With DFT-r2SCAN, we obtain for the Sc-Ir-Zn compound ScIr$_{2}$Zn [P4/mmm] a total DOS at the Fermi energy calculated with SOC of 0.63 per eV per atom and a spin-orbit-corrected cohesive energy E$_{coh}$ of 5.22 eV per atom.
With DFT-r2SCAN, we obtain for the Ho-Au compound HoAu$_{4}$ [I4/m] a total DOS at the Fermi energy calculated with SOC of 0.29 per eV per atom.
With DFT-r2SCAN, we obtain for Ti$_{2}$ZnSb$_{3}$ (titanium zinc antimonide) [P$\bar{4}$m2] a total DOS at the Fermi energy calculated with SOC of 0.57 per eV per atom.
With r²SCAN+rVV10, we obtain for Tl$_{3}$PaPu$_{2}$Te$_{6}$ (thallium protactinium plutonium telluride) [C2/m] a total DOS at the Fermi energy calculated with SOC of 0.77 per eV per atom.
With DFT-r2SCAN, we obtain for Ba$_{2}$Pt$_{4}$AgAs$_{3}$ (barium platinum silver arsenide) [P$\bar{4}$m2] a total DOS at the Fermi energy calculated with SOC of 0.44 per eV per atom.
Calculations on CrIrP [Pnma] with DFT-r2SCAN yield a total DOS at the Fermi energy calculated with SOC of 0.05 per eV per atom and a spin-orbit-corrected cohesive energy E$_{coh}$ of 4.98 eV per atom.
With DFT-r2SCAN, we obtain for CoNi6Sb [P4/mmm] a total DOS at the Fermi energy calculated with SOC of 0.81 per eV per atom.
With DFT-r2SCAN, we obtain for the Ru-Rh-Pt compound Ru$_{2}$RhPt [Pmma] a total DOS at the Fermi energy calculated with SOC of 1.05 per eV per atom and a spin-orbit-corrected cohesive energy E$_{coh}$ of 5.67 eV per atom.
Calculations on Br12 Cs4 Cu1 Sb2 [C2/m] with r²SCAN+rVV10 yield a total DOS at the Fermi energy calculated with SOC of 0.14 per eV per atom.
With r²SCAN+rVV10, we obtain for TaMoTe$_{4}$ (tantalum molybdenum telluride) [Pm] a total DOS at the Fermi energy calculated with SOC of 0.55 per eV per atom.
Calculations on K$_{3}$ZnNp$_{2}$O$_{9}$ (potassium zinc neptunium oxide) [P$\bar{3}$m1] with DFT-r2SCAN yield a total DOS at the Fermi energy calculated with SOC of 0.74 per eV per atom.
With DFT-r2SCAN, we obtain for Sr$_{2}$TaNbO$_{6}$ (strontium tantalum niobium oxide) [Fm$\bar{3}$m] a total DOS at the Fermi energy calculated with SOC of 0.24 per eV per atom.